First-principles data

* Nb6Fe7 [#166]: optB86b-vdW D(E) averaged from about 0.4 eV below to about 0.4 eV above EF 1.226 states/eV per atom, spin polarisation in the vicinity of the Fermi level -7.03 %, maximum local spin moment 1.171 μB
* NbWSe4 [#187], neutral Nb vacancy defect (VNb), periodic cell with 24 atoms: rev-vdW-DF2 D(E) averaged from about 0.4 eV below to about 0.4 eV above EF 0.304 states/eV per atom
* CrSi [#198], neutral Si antisite on the Cr site (SiCr), periodic cell with 32 atoms: PBEsol D(E) averaged from about 0.4 eV below to about 0.4 eV above EF 0.919 states/eV per atom
* WMoGeSi3 [Amm2]: r2SCAN D(E) averaged from about 0.4 eV below to about 0.4 eV above EF 0.128 states/eV per atom